Computed values

* HF pathway for Si–O cleavage of the SiO_xN_y model cluster Si(OSiH3)2(NH2)-OSiH3 in water, 3 extra explicit H2O, [etchant] = 1 M, associative alternative to the lowest pathway found: ωB97M-V/SMD//B3LYP-D4 (remark: this method missed its lab check; the vibrations don't confirm a saddle) Gibbs energy barrier at 25 °C (largest rise from the reactants or any minimum reached first) 46.6 kJ/mol
* aqueous cleavage of the Sn-O bond of Sn(OH)3-OIn(OH)2(H2O) (a cluster model of an oxide of In, Ga, Zn or Sn, such as IGZO or ITO) by H3PO4, with 3 more explicit water molecules and 1 mol dm⁻³ etchant, entering group attaches to the metal first, not the most favourable route found: LC-ωPBE-D3(BJ)/SMD//B3LYP-D4 (remark: this method missed its lab check; the metal has fewer neighbors than in many solids, so may react far more easily than its film; the metal may hold too few waters; ωB97M-V's barriers on metals are below measured ones; forms with a further bridge, which can be much lower, were left out) Gibbs energy barrier at 25 °C (largest rise from the reactants or any minimum reached first) 73.4 kJ/mol
* aqueous etch step in which OH⁻ breaks the Si-N bond of Si(OH)2-NH in silicon nitride modeled as the ring cluster Si(OH)2NH(SiH2NH)2, 3 additional explicit water molecules, 1 M etchant, associative mechanism: PBE0-D3(BJ)/SMD//B3LYP-D4 (remark: this method missed its lab check; ωB97M-V's Si-N barriers are far below those from measured etch rates) Gibbs energy barrier at 25 °C (largest rise from the reactants or any minimum reached first) 53.9 kJ/mol, log10 of the Eyring rate per bond in s⁻¹ (25 °C, 1 mol/L of etchant) 3.3
* attack of H3PO4 on Si(OH)3-OZr(OH)3 (a cluster representing zirconium silicate) that breaks the Si–O bond in water, 3 additional explicit water molecules, 1 M etchant, associative mechanism: LC-ωPBE-D3(BJ)/SMD//B3LYP-D4 (remark: this method missed its lab check; the metal has fewer neighbors than in many solids, so may react far more easily than its film; the metal may hold too few waters; forms with a further bridge, which can be much lower, were left out) Gibbs energy barrier at 25 °C (largest rise from the reactants or any minimum reached first) 69.5 kJ/mol, log10 of the Eyring rate per bond in s⁻¹ (25 °C, 1 mol/L of etchant) 0.6